Calculated properties

According to DFT (PBEsol), palladium-site rhodium in F8 La1 Pd2 (C2/m) (1 in 6) (remark: doubtful: the cells may be in different spin or electronic states, so their differences needn't come from the stated change) has an electronic density of states near the Fermi level (within about 0.4 eV) of 0.231 states/eV per atom.

According to DFT (LDA), Ag1 Mg4 Sr1 Zn2 (R-3m) has an electronic density of states near the Fermi level (within about 0.4 eV) of 0.426 states/eV per atom.

According to rVV10, aluminum-site gallium (3-fold site) in Al5 Ba3 (P63/mmc) (1 in 20) has an electronic density of states near the Fermi level (within about 0.4 eV) of 0.504 states/eV per atom.

According to DFT (r2SCAN), Co8Li3ZnGe4 (I4/mmm) has an electronic density of states near the Fermi level (within about 0.4 eV) of 0.471 states/eV per atom and an enthalpy of mixing ΔH_mix from the P4/mmm end members Co2ZnGe and Co2LiGe of -33.38 meV per atom.

At the DFT (r2SCAN) level, the neutral boron interstitial in Mo3 Ti5 (Pmm2) (32-atom cell) shows an electronic density of states near the Fermi level (within about 0.4 eV) of 1.224 states/eV per atom.

At the hybrid DFT (HSE06) level, La5Ni5Cu2 (C2/m) shows an electronic density of states near the Fermi level (within about 0.4 eV) of 0.535 states/eV per atom.

According to HSEsol, molybdenum-site tungsten in Mo1 Ru1 Ta1 Ti1 (F-43m) (1 in 8) has an electronic density of states near the Fermi level (within about 0.4 eV) of 0.578 states/eV per atom.

At the r2SCAN+rVV10 level, a neutral hafnium vacancy (site 3 of 3) in Co4 Hf5 Pd1 (P4/mmm) (40-atom cell) shows an electronic density of states near the Fermi level (within about 0.4 eV) of 0.551 states/eV per atom, a spin polarisation near the Fermi level of 38.64 %, a total magnetization of the cell of 16.77 Bohr magnetons and a largest local magnetic moment (spin contribution) of 1.547 Bohr magnetons.